Simulation summary

underdense amorphous InGaZnO4 of density 5.53 g/cm³, O atom (bonded to 1 In, 1 Ga and 1 Zn; 2.77 Å from the defect) at interstitial H (charge -1; as H on metal; nearest metals In at 1.7 Å, Ga at 2.9 Å, In at 2.9 Å, Ga at 3.4 Å and Ga at 3.5 Å)
functional: HSE06 on r²SCAN geometries
remark: such values missed their lab check; a learned potential made the glass; usually not the lowest form at this charge; includes a lasting rearrangement of the glass
¹⁷O quadrupolar coupling constant C_Q: 5.07 MHz